monoclinic Ag2CeRb2S4 [C2/m]
functional: r2SCAN+rVV10
energy offset between the first and second valence bands: 0.35 eV

orthorhombic terbium cobaltite
functional: r2SCAN+U
energy offset between the first and second valence bands: 0.00 eV

orthorhombic Bi2CuInSe5 [Cmc2_1]
functional: r2SCAN+rVV10
energy offset between the first and second valence bands: 0.14 eV

triclinic C19H12N2O2S [P-1]
functional: r2SCAN+rVV10
energy offset between the first and second valence bands: 0.04 eV

NaAuS [Ccce]
functional: r2SCAN
energy offset between the first and second valence bands: 0.00 eV

tetragonal silver bismuth tungstate [I-4]
functional: r2SCAN
energy offset between the first and second valence bands: 0.04 eV

monoclinic Na4Ru(NO2)6·H2O [C2/c]
functional: r2SCAN
energy offset between the first and second valence bands: 0.00 eV

trigonal Au6Cs3RbS5 [P31m]
functional: r2SCAN+rVV10
energy offset between the first and second valence bands: 0.00 eV